Simulation summary

1. Y2LaGaN (space group P4/mmm): r²SCAN ρλ product along [001] 23.65 10⁻¹⁶ Ω m²
2. γ-CuTi-type AgTi: r²SCAN ρλ product along [001] 19.83 10⁻¹⁶ Ω m²
3. Nb1 Sb1 Ti1 (space group P4/nmm): r²SCAN ρλ product along [001] 34.79 10⁻¹⁶ Ω m²
4. Ag1 As1 Y1 (space group P63/mmc): r²SCAN ρλ product along [001] 11.24 10⁻¹⁶ Ω m²
5. Hf2 N2 Nb1 (space group R-3m): GGA-PBEsol ρλ product along [001] 7.414 10⁻¹⁶ Ω m²
6. La1 Sc1 Zn4 (space group P6/mmm): r²SCAN ρλ product along [001] 18.65 10⁻¹⁶ Ω m²
7. Nb2 Sc1 Zn1 (space group P4/mmm): GGA-PBEsol ρλ product along [001] 13.15 10⁻¹⁶ Ω m²
8. MgLuY (space group I4mm), on the lattice of MgLaY: GGA-PBEsol ρλ product along [001] 17.62 10⁻¹⁶ Ω m²
9. Hf1 P2 Ru2 (space group I4/mmm): r²SCAN ρλ product along [001] 9.982 10⁻¹⁶ Ω m²
10. LaTiIr2Ga (space group I-4m2): r²SCAN ρλ product along [001] 27.59 10⁻¹⁶ Ω m²
11. Ni2 Si2 Zr1 (space group I4/mmm), [001] axis strained uniaxially by +1.5%: GGA-PBEsol ρλ product along [001] 7.286 10⁻¹⁶ Ω m², strain energy per atom 1.715 meV atom⁻¹, σ (uniaxial, tension positive) 2.650 GPa
12. As1 Cu2 La1 Si1 (space group I4mm): r²SCAN ρλ product along [001] 44.57 10⁻¹⁶ Ω m²
13. CaAuPtGe2 (space group I-4m2): r²SCAN ρλ product along [001] 12.70 10⁻¹⁶ Ω m²
14. La2P (space group I41/amd): r²SCAN ρλ product along [001] 21.38 10⁻¹⁶ Ω m²
15. Cu2Si (space group P4/nmm): r²SCAN ρλ product along [001] 8.986 10⁻¹⁶ Ω m²
16. ScCoNiB2 (space group I-4m2), on the lattice of YCoNiB2: r2SCAN+rVV10 ρλ product along [001] 8.963 10⁻¹⁶ Ω m²
17. La2 Mg1 (space group P4/mmm): GGA-PBEsol ρλ product along [001] 23.22 10⁻¹⁶ Ω m²
18. Hf3TaPd2 (space group P4mm), on the lattice of Hf3ZrPd2: GGA-PBEsol ρλ product along [001] 33.48 10⁻¹⁶ Ω m²
19. Ag1 Cu2 (space group I4/mmm): r²SCAN ρλ product along [001] 8.170 10⁻¹⁶ Ω m²
20. Ge2 La1 Si1 Ti1 (space group I-4m2), in the unit cell of LaTiAlGe2: GGA-PBEsol ρλ product along [001] 13.52 10⁻¹⁶ Ω m²
21. Al4 Ca1 (space group I4/mmm): GGA-PBEsol ρλ product along [001] 27.69 10⁻¹⁶ Ω m²
22. P3 Ta2 (space group P-6m2): GGA-PBEsol (remark: doubtful) ρλ product along [001] 26.51 10⁻¹⁶ Ω m²
23. IrRh2Pt (space group I-4m2): GGA-PBEsol (remark: doubtful) ρλ product along [001] 4.879 10⁻¹⁶ Ω m²
24. AlB2-type VB2 (space group P6/mmm): BEEF-vdW ρλ product along [001] 6.261 10⁻¹⁶ Ω m²